crystal; space group; system; method; remark; result
OH-terminated amorphous HfO2 (6.7 OH nm⁻²); -; "HfCl4 adsorbed on a full inhibitor layer of CF3COOH (bound by CF3COOH + OH* → C2O2F3* + H2O; 4.2 per nm²), less one molecule per cell,, cell footprint 1.19 nm²"; rev-vdW-DF2//r2SCAN+rVV10; "not checked against measurements; one patch of a glass that a learned potential made"; molecular adsorption energy (negative if bound) -0.53 eV
Zn-Mo co-doped wurtzite AlN with 37.5% Zn and 12.5% Mo on the cation sites; -; 0 GPa, Al24Zn18Mo6N48 quasirandom supercell, single configuration, one polar domain; HSE06 hybrid DFT; "not checked against measurements; the gap is narrow, which makes responses unsure; only r2SCAN+rVV10 found the lowest electronic state; an electronic state is unsure"; "piezoelectric constant e33 2.00 C/m²; piezoelectric constant e31 -0.14 C/m²; piezoelectric constant e15 -0.16 C/m²; piezoelectric constant e31,f of a clamped film -0.94 C/m²"
clean (110) facet of Mo; -; "reaction Mo(CO)6 → Mo(CO)6* (between the inhibitors) at a full inhibitor layer of butylamine (bound by BuNH2 → C4H10N* + ½ H2; 5.9 per nm²), less one molecule per cell,, cell footprint 1.54 nm²"; optB88-vdW//r2SCAN+rVV10; "not checked against measurements; its electronic state is in doubt; the top may be a constrained point on the way into the layer"; activation barrier (from the adsorbed state) 1.79 eV
gas-phase reaction Al(CH3)2F → Al(CH3)F + CH3; -; -; PBE0-D3(BJ); not checked against measurements; "reaction enthalpy at 298 K 334.9 kJ/mol; reaction entropy at 298 K and 1 bar 148 J/(mol K)"
CH2CCC adsorbed on the Ru(10-15) surface; -; -; rev-vdW-DF2; this method missed its lab check; formation energy (against CH4(g) and H2(g)) 3.91 eV
amorphous In-Zn-O with In:Zn = 1:5; -; "Zn atom (neighbours O at 1.96, 2.02, 2.07 and 2.29 Å; H at 1.72 Å; nearest metal Zn at 2.75 Å; 1.72 Å from the defect) at an O vacancy holding two H (charge +1; as two H on metals; the missing O was bonded to 4 Zn; nearest metals Zn at 1.8 Å, Zn at 1.9 Å, Zn at 2.3 Å, Zn at 2.4 Å and Zn at 3.1 Å)"; HSE06 on r2SCAN geometries; "a learned potential made the glass; the structure isn't a minimum in HSE06; the isotropic part lacks core polarization; this form is never the stable one in HSE06"; "isotropic ⁶⁷Zn hyperfine coupling -56.7 MHz; principal ⁶⁷Zn hyperfine value (smallest in size) -44.6 MHz; principal ⁶⁷Zn hyperfine value (middle in size) -53.1 MHz; principal ⁶⁷Zn hyperfine value (largest in size) -72.5 MHz"
nitrogen incorporated in place of oxygen in an amorphous In-Ga-O network (In-to-Ga ratio of 1 to 5); -; 3-fold O site, pre-defect bonds to Ga of 1.83/1.95/1.95 Å; HSE06 (relaxed in HSE06); "a learned potential made the glass; not checked against measurements, and a related check on crystals missed; one site in one model"; "reaction energy of filling the O vacancy (negative if favourable) (from ½N2, charge 0 when empty and -1 when filled, Fermi level at the conduction band minimum) -0.26 eV; reaction energy of filling the O vacancy (negative if favourable) (from ½N2, charge +2 when empty and -1 when filled, Fermi level at the conduction band minimum) -0.32 eV"
K4P3; #63; r2SCAN-relaxed structure, a < b < c; GGA-PBEsol; without dispersion, so weakly bound layers or chains may lie too far apart; ballistic conductance per area (across the (111) plane) 0.161 ×10¹⁵ S/m²